First-principles data

TaBr on Al-terminated Al3Ta(110) with 9.3 C atoms per nm² preadsorbed, supercell area of 1.4 nm² | rev-vdW-DF2 (remark: the surface itself rearranges; an adsorbed state may be short-lived; the layer has a lower arrangement that the search missed; the search may have missed a lower arrangement of the layer; may include a further rebuilding of the surface) | shortest Ta–Al bond length between adsorbate and surface: 2.89 Å | shortest adsorbate-surface Ta-Ta bond length: 2.94 Å | Ta–Br bond distance in the adsorbate: 2.50 Å